With HSE, we obtain for Mg(XeF2)2(AsF6)2 (Pbam) a computed bandgap energy of 5.16 eV.
With HSE, we obtain for Ba1 F7 Na1 Zr1 (Pnma, orthorhombic) a computed bandgap energy of 8.56 eV.
Calculations on Bi1 Eu1 Rb1 (P4/nmm, tetragonal) with HSE yield a computed bandgap energy of 1.22 eV.
Calculations on Sr3Fe2O5Br2 (I4/mmm) with HSE yield a computed bandgap energy of 3.67 eV.
With HSE, we obtain for Ir3 Ni1 O6 (P2/m, monoclinic) a computed bandgap energy of 0.00 eV.
With HSE, we obtain for Eu6 Np1 O12 (R-3, rhombohedral) a computed bandgap energy of 3.22 eV.
Calculations on Li2HP3O9 (P1) with HSE yield a computed bandgap energy of 7.84 eV.
Calculations on Cl8 Cu2 Os1 Rb1 (P-1, triclinic) with HSE yield a computed bandgap energy of 0.67 eV.
With r²SCAN, we obtain for Co1 Cs2 H6 Na1 (P-3m1, trigonal) a computed bandgap energy of 2.36 eV.
With HSE, we obtain for AgAsSeO6 (P312) a computed bandgap energy of 2.03 eV.
With r²SCAN, we obtain for NdHg (Pm-3m) (remark: 4f levels left out) a computed bandgap energy of 0.00 eV.
With HSE, we obtain for Ga1 S5 Sr2 Y1 (Cmc2_1, orthorhombic) a computed bandgap energy of 2.85 eV.